First-principles data

| compound | symmetry | system | experimental value | functional | remark | result |
|---|---|---|---|---|---|---|
| K2LiGaF6 | Fm-3m | (111) surface | - | r2SCAN meta-GGA | - | E_surf 0.5 J m-2 |
| YNb2O5N | P1 | - | - | r2SCAN meta-GGA | - | calculated band gap Eg 2.8 eV |
| Nb3Te2 | I4/mmm | - | - | PBEsol+DMFT at 600 K with a fixed double counting, paramagnetic | - | DMFT bandgap Eg in the PM phase 0.0 eV; mass enhancement m*/m from DFT+DMFT 1.09; DMFT electronic specific heat coefficient per formula unit 6.0 mJ/(mol K²); DMFT instantaneous local magnetic moment 1.746 μ_B; DMFT persistent local moment 0.10 μ_B |
| Sr2CaP2 | Cmc21 | - | - | LAK | - | calculated min. direct gap 2.00 eV; calculated band gap with SOC 2.00 eV |
| ScB3O6 | C2 | - | - | HSE06 hybrid DFT | - | calculated band gap Eg 6.2 eV |
| Sb8Se3S9 | P-1 | - | - | G0W0@r2SCAN (with r2SCAN's spin-orbit coupling added) | - | calculated ΔEg (direct minus fundamental, SOC-corrected G0W0) 0.10 eV |
| Ca2Ga2O5 | Ima2 | - | - | r2SCAN meta-GGA | - | ΔHf -2.6 eV atom⁻¹ |
| SrZn2O3 | Immm | - | - | r2SCAN meta-GGA | - | calculated band gap Eg 1.9 eV |
| PuGa5 | Immm | - | - | r2SCAN meta-GGA | - | average volume per atom 19 Å^3/atom |
| L11 PdAg | R-3m | (10-14) surface | - | r2SCAN meta-GGA | - | vacuum work function 4.7 eV |
| NiRh3Zn4 | P4/mmm | - | - | r2SCAN meta-GGA | - | density ρ 10.14 g/cm³; signed distance to the hull of all other phases (positive above) 5 meV per atom; E_coh per atom 3.76 eV atom⁻¹; DOS at the Fermi level 0.42 per eV per atom |
| TcCuAl2 | P4/mmm | (111) face | - | r2SCAN meta-GGA | - | E_surf 1.8 J m-2 |
| Cu2AlBS4 | I-4 | - | - | r2SCAN meta-GGA | - | density ρ 3.77 g/cm³; signed distance to the hull of all other phases (positive above) 12 meV per atom; E_coh per atom 4.37 eV atom⁻¹ |
| C9H11O2N3S | Cc | - | - | G0W0@r2SCAN | - | calculated smallest vertical QP gap minus fundamental QP gap (G₀W₀ without e–h interaction) 0.00 eV |
| Yb2Fe3O7 | P63/mmc | (10-10) face | - | r2SCAN meta-GGA | - | E_surf 0.9 J m-2 |
| MgZrN2 | I41/amd | - | - | r2SCAN meta-GGA | - | net magnetization 0.0 Bohr magnetons per atom |
| Cu6CdO8 | Fm-3m | double counting: following, bands: pbesol, kelvin: 600 | - | PBEsol+DMFT at 600 K, paramagnetic | - | DMFT bandgap Eg in the PM phase 0.0 eV; mass enhancement m*/m from DFT+DMFT 2.56; DMFT electronic specific heat coefficient per formula unit 42.7 mJ/(mol K²); largest dynamically screened local magnetic moment along a single axis in the paramagnetic phase (DMFT) 0.35 μ_B; maximum root-mean-square z component of the instantaneous local moment in DMFT 0.87 μ_B |
| Pd5InAs | P4/mmm | - | - | the RPA on formation and cohesion (on r2SCAN's orbitals) | from fcc In and grey As | formation energy from exact exchange plus RPA correlation (EXX+RPA) -0.54 eV atom⁻¹ |
| PdCdSb | F-43m | (110) face | - | r2SCAN meta-GGA | - | vacuum work function 4.6 eV |
| NaInO2 (sodium indate) | R-3m | - | - | r2SCAN meta-GGA | - | average volume per atom 12 Å^3/atom |
| RuP3 | P-1 | - | - | r2SCAN meta-GGA | - | average volume per atom 15 Å^3/atom |
| ZrIrBi | F-43m | - | - | r2SCAN+rVV10 | - | net magnetization 0.0 Bohr magnetons per atom |
| Ba3SrSb2O9 | P-1 | - | - | r2SCAN meta-GGA | - | shear modulus 32 GPa; E-modulus 85 GPa |
| CuMg2AlSe4 | I-42m | - | - | HSE06 hybrid DFT | - | calculated band gap Eg 2.7 eV |
| La4Pd3Sn4 | R3 | - | - | r2SCAN meta-GGA | - | net magnetization 0.0 Bohr magnetons per atom |
| sigma-Ni2P2O7 | P21/c | - | - | r2SCAN+U+rVV10 | - | highest magnetic moment on any atom 1.73 μ_B; μ_0M_s 0.00 T; ferromagnetic stabilization energy relative to the lowest competing magnetic order -3 meV per magnetic atom |
| CaNi3Zn2 | P6/mmm | - | - | r2SCAN meta-GGA | - | average volume per atom 15 Å^3/atom |
| Hg4SeS3 | Pmn21 | - | - | r2SCAN+rVV10 | - | shear modulus 13 GPa; E-modulus 35.4 GPa |
| akimotoite (MgSiO3) | R-3 | - | shear modulus = 132 GPa (akimotoite); MgSiO3 (phase not stated): Young's modulus = 90 GPa (ceramic) | r2SCAN meta-GGA | - | shear modulus 134 GPa; E-modulus 332 GPa |
| Y5Ni2As | I4/mcm | - | - | r2SCAN meta-GGA | - | shear modulus 24 GPa; E-modulus 66 GPa |
| MnFeGa2 | Pmmm | (110) face | - | r2SCAN meta-GGA | - | E_surf 1.2 J m-2 |
| Hf5Ge3 | P63/mcm | (11-22) surface | - | r2SCAN meta-GGA | - | E_surf 1.9 J m-2 |